First-principles data

| compound | space group | theory | remark | heat of formation [eV atom⁻¹] |
|---|---|---|---|---|
| MgPbCdSnTe$_4$ | No. 10 | LAK | doubtful: it includes the strain energy of another functional's geometry | -0.41 |
| In$_2$PSb | No. 160 | HSE06 hybrid DFT | - | -0.22 |
| Pb$_4$Sn$_2$SeTe$_5$ | No. 156 | rSCAN | doubtful: it includes the strain energy of another functional's geometry | -0.43 |
| CuHgTlTe$_3$ | No. 8 | PET-OMAD-S (machine-learned potential) | - | -0.09 |
| Bi$_3$AsSe$_6$ | No. 160 | rev-vdW-DF2 | doubtful: it includes the strain energy of another functional's geometry | -0.30 |
| SrCaCdI$_6$ | No. 149 | PET-OMat-S+D3(BJ) (machine-learned potential) | - | -1.60 |
| HgZnSeTe | No. 9 | r2SCAN meta-GGA | - | -0.45 |
| MgCuTeF | No. 129 | HSE06 hybrid DFT | - | -1.48 |
| Li$_2$GaBTe$_4$ | No. 82 | r2SCAN meta-GGA | - | -0.50 |
| Sn$_2$Zn$_3$SSe$_4$ | No. 160 | DFT (PBEsol) | - | -0.42 |
| CdZn5S4Te2 | P3m1 | PET-MAD-S 1.6 (machine-learned potential) | - | -0.77 |
| Lu3Zr | Pm-3m | r2SCAN meta-GGA | - | 0.09 |